DFT results

CeVO4Cl (C2/m)
functional: HSE06
calculated band-gap energy: 2.4 eV

LaMoO4 (I41/a)
functional: r2SCAN+U
calculated band-gap energy: 1.2 eV

ordered In0.75Ga0.25Sb (I-42m)
functional: HSE06
calculated band-gap energy: 0.4 eV

Y-Sc compound Y3Sc (Cmcm)
functional: r²SCAN
calculated band-gap energy: 0.0 eV